Calculated properties

## cubic intermetallic Ni₂Pd₃ [P4₁32], j: 0.0, double counting: fixed, bands: pbesol, kelvin: 600
PBEsol+DMFT at 600 K with J = 0 eV and a fixed double counting, paramagnetic results
charge gap of the paramagnetic DMFT solution: 0.0 eV
DMFT mass renormalization: 2.31
γ_DMFT per f.u.: 96.3 mJ/(mol K²)
max. long-lived local moment mz (DMFT, PM phase): 0.58 Bohr magnetons
largest DMFT instantaneous local moment m_inst along the spin quantisation axis: 1.02 Bohr magnetons

## CrGa [R-3m], double counting: fixed, bands: r2scan, kelvin: 600
r2SCAN+DMFT at 600 K with a fixed double counting, paramagnetic results
charge gap of the paramagnetic DMFT solution: 0.0 eV